Calculated properties

At the r2SCAN+rVV10 level, the band of the Si-O stretch of OH bonded to Si (the lower in wavenumber of 2 such; 2 modes per cell) at the reacting site after the step O-H* + SiMe3(OMe) → O-SiMe2(OMe)* + CH4 on amorphous SiO₂ with 4.1 OH/nm² (lateral cell size 1.5 nm²) (remark: one small patch, and a learned potential made the glass; the product may have lower forms) shows a mean length of the stretching bonds of 1.621 Å and a Cartesian force constant between the bond's two atoms (along the bond) of 26.7 eV/Å².